Computed values

* reconstructed amorphous SiO₂ surface with free OH, with 5.5 HF/nm² added, recoil ejection of HF from the surface, non-covalently held HF, kicked as one body along the outward surface normal, F depth 2.78 Å from the topmost atom, 1.45 nm² cell, 0 K: r2SCAN molecular dynamics (remark: not checked against measurements; may be off, as the trajectory didn't conserve energy well; a learned potential made the glass; the threshold for a recoil of one of its atoms alone could be quite different) E_th for recoil ejection 1.09 eV, recoil-threshold to frozen-atom-removal energy ratio 1.45
* first saddle point for Ti-N bond cleavage in Ti(OH)₃-NHTi(OH)₃, a cluster model of an oxidised titanium nitride surface, by HBr in water, 3 further explicit waters, etchant at 1 mol/L, its parts already together, a path on which the metal first binds the new group; at this point: Ti-Br forms: B3LYP-D4/C-PCM imaginary frequency magnitude 37 1/cm